Simulation summary

Formula & Space group & Method & Remark & Bulk over shear modulus & Longitudinal sound speed [km/s] & Transverse sound speed [km/s] & Mean sound speed [km/s] & Debye temperature [K] & Minimum lattice thermal conductivity [W/(m K)] \\
\hline
Ir3Zn7 & C2/m, monoclinic & r²SCAN & metallic, and in good metals electrons carry most of the heat & 2.68 & 4.56 & 2.27 & 2.55 & 318 & 0.89 \\
Ti2IrAu & P4/mmm & r²SCAN & metallic, and in good metals electrons carry most of the heat & 2.77 & 4.66 & 2.30 & 2.58 & 306 & 0.81 \\
BiSn4S7 & Cm, monoclinic & r2SCAN+rVV10 & metallic, and in good metals electrons carry most of the heat & 2.18 & 3.45 & 1.84 & 2.05 & 211 & 0.47 \\
Y2NiGa8 & P4/mmm, tetragonal & r²SCAN & metallic, and in good metals electrons carry most of the heat & 1.79 & 4.65 & 2.63 & 2.93 & 334 & 0.81 \\
BaY2S4 & Cmcm & r2SCAN+rVV10 & - & 1.95 & 5.24 & 2.89 & 3.22 & 325 & 0.70 \\
C4H6O4Zn & P2_1/c, monoclinic & r2SCAN+rVV10 & - & 1.89 & 3.05 & 1.70 & 1.89 & 262 & 0.78 \\
La2Cu2AsO2S & P4mm, tetragonal & r²SCAN & metallic, and in good metals electrons carry most of the heat & 1.92 & 4.72 & 2.62 & 2.92 & 334 & 0.82 \\
CrPd6Bi & P4/mmm, tetragonal & r²SCAN & metallic, and in good metals electrons carry most of the heat & 3.30 & 4.31 & 2.00 & 2.25 & 266 & 0.73 \\